Computed values

1. ZrTi2SiO8 [Cmmm], (010) surface, 9.7 Å film: HISS theoretical band gap 3.52 eV